Simulation summary

## CsPdO6I (P312)
LDA results
remark: doubtful: it includes the strain energy of another functional's geometry
E_f: -0.88 eV atom⁻¹

## TiCoGeSi (Pmn21)
RPA@r2SCAN results
E_f: -0.31 eV atom⁻¹

## MgAl2Nb6C3 (Cm), Cm order with 33% unlike pairs
PET-MAD-S 1.6 (machine-learned potential) results
E_f: -0.52 eV atom⁻¹

## PdIn3Bi3 (I4mm, tetragonal)
r²SCAN results
E_f: -0.02 eV atom⁻¹